crystal	case	functional	calculated gap of the thin slab with its surface states (before the step) [eV]	calculated gap of the thin slab with its surface states (at the transition state) [eV]	calculated gap of the thin slab with its surface states (after the step, with any gaseous product gone) [eV]
α-cristobalite SiO2(101) with 4.9 single silanols per nm²	reaction O-La(C5H5)2* + H2O → O-La(C5H5)(OH)* + CpH (co-reactant's ligand exchange; following O-H* + LaCp3 → O-La(C5H5)2* + CpH; the grafted La is bonded to two O and two OH of the surface), 1.63 nm² cell	r²SCAN+rVV10	4.00	4.06	4.26